Ta5GaB2 in Fmmm, neutral Ga-on-Ta antisite (14-fold site), 32-atom cell | DFT-r2SCAN | mean outward displacement of first-shell atoms from the defect site: 0.026 angstrom | maximum change in position of a host atom: 0.105 angstrom
Al5As6Ga in P-4m2, neutral As-on-Al antisite defect (As_Al) (site 1 of 3), 48-atom supercell | DFT-r2SCAN | mean outward displacement of first-shell atoms from the defect site: 0.142 angstrom | maximum change in position of a host atom: 0.151 angstrom